DFT results

bare (110) face of NiAl, Cl atom (bonded to Al and 2 Ni of the surface) of reacted SiMeCl3 (split into CH3Cl2Si (on Ni) and Cl (on Al and Ni)), surface concentration Γ = 1.08 nm⁻²
functional: r2SCAN+rVV10
remark: other products may be lower
Cl–Al(surf) bond length: 2.32 Å
shortest Cl–Ni_surf bond distance: 2.42 Å
distance from Cl to the farthest surface Ni atom bonded to it: 2.53 Å
height above the topmost non-hydrogen atom of the adsorbate-free surface: 1.7 Å